First-principles data

Compound, Space group, System, Method, Result
Sr2HfO4, Pbca, -, r2SCAN, theoretical density 6.51 g cm⁻³; signed distance to the hull of all other phases (positive above) 13 meV/atom; energy of cohesion 6.49 eV/atom
ReGaGe, I4mm, -, r2SCAN, formation energy per atom -0.04 eV/atom
Zn3TeSe2, Imm2, -, r2SCAN, incompressibility 59 GPa
V2Mn3Fe4Si3, Imm2, -, r2SCAN, atomic volume 10.8 Å³ per atom
NaMgBrCl2, Pnma, temperature: 300, Boltzmann equation in r²SCAN, "average lattice thermal conductivity at 300 K (r2SCAN) 1.3 W/m-K; lowest principal lattice thermal conductivity at 300 K from the phonon Boltzmann equation with r2SCAN force constants 1.22 W/m-K; lattice thermal conductivity anisotropy ratio κ_max/κ_min at 300 K (BTE, r2SCAN) 1.13; ⟨Γ/ω⟩ (phonon BTE, r2SCAN, 300 K) 5.30 %; off-diagonal share of the lattice thermal conductivity at 300 K from r2SCAN Boltzmann transport 27.00 %"
ScHf3C4, Pm-3m, -, r2SCAN, current spin polarization P (majority minus minority) 0.00 %; ħω_p (minimum over directions) 5.04 eV; largest principal value of the plasma frequency tensor 5.04 eV; ρλ figure of merit 13.4 10⁻¹⁶ Ω m²; minimum ρλ over the transport axes 13.4 10⁻¹⁶ Ω m²; (ρλ)_max (worst axis) 13.4 10⁻¹⁶ Ω m²
Hf2(CN2)F6, P4_2/mcm, -, r²SCANh, atomic volume 15.6 Å³ per atom
ZnSi8P, P-3m1, -, r2SCAN, theoretical density 2.67 g cm⁻³; signed distance to the hull of all other phases (positive above) 27 meV/atom; energy of cohesion 4.27 eV/atom
(111) B2 InTe surface, -, -, r²SCAN+rVV10, γ_surf 0.12 J m-2
Sr3InAs3, Pnma, -, r²SCAN+rVV10, atomic volume 29.2 Å³ per atom
Ni2Be3Si, P-3m1, -, r2SCAN, formation energy per atom -0.34 eV/atom
Li6BeO4, P6_3mc, -, "r²SCAN, Reuss's bound at 300 K", Reuss bulk modulus KR at 300 K (r2SCAN) 87.9 GPa
(015) Fe5IrB2 surface, Amm2, -, r2SCAN, γ_surf 2.58 J m-2
MgNiO2, P4/mmm, -, "HSE06, on the structure from r²SCAN+U", high-frequency relative permittivity 4.08
TiP2O7, Pba2, -, HSE06, calculated lowest direct bandgap 5.39 eV
Sc2HfSe6, P-31m, -, "r²SCAN+rVV10, for the best-conducting or the mean polarisation", lowest plasmon energy for the most conductive or the average polarisation 1.55 eV
Gd3PtP3, P6_3/mmc, -, r2SCAN, rigidity modulus 54 GPa; Young's modulus E 139 GPa
ordered Ga0.5Al0.5SiAs, P6_3mc, -, r²SCAN+rVV10, electron effective mass in the lightest direction 0.28 m₀; effective electron mass mn* in the direction of largest mass 0.87 m₀; vertical energy gap from the conduction band edge to the next band up 0.18 eV; smallest splitting between the lowest and next conduction bands near the conduction band minimum 0.00 eV; energy of the lowest opposite-spin conduction state above the conduction band minimum 0.00 eV; lowest hole effective mass in any crystal direction 0.52 m₀
Sr2BiCoTi2O9, P3c1, -, r²SCAN+rVV10, theoretical density 6.65 g cm⁻³; signed distance to the hull of all other phases (positive above) 47 meV/atom; energy of cohesion 5.89 eV/atom
Sr2PaP3, C2/c, -, r²SCAN+rVV10, incompressibility 68 GPa
CsLiV2Si4O12, C2/m, temperature: 300, r²SCAN+U, "4-phonon to total scattering rate ratio τ_4ph⁻¹/τ_tot⁻¹ for heat-carrying modes (phonon BTE, r2SCAN+U, 300 K) 8.9 %; Λ50 (r2SCAN+U phonon BTE, 300 K) 15.4 nm"
AlMoO3, P6_3/mmc, -, r²SCAN+U, highest magnetic moment on any atom 1.76 μB; magnetization 0.00 T; energy by which FM order is favored over the best competing order -122 meV per magnetic atom
Sr2Eu(PO4)2, R-3m, -, r²SCAN+rVV10, formation energy per atom -3.20 eV/atom
MgTiO2, C2/m, -, r²SCAN+U, atomic volume 9.9 Å³ per atom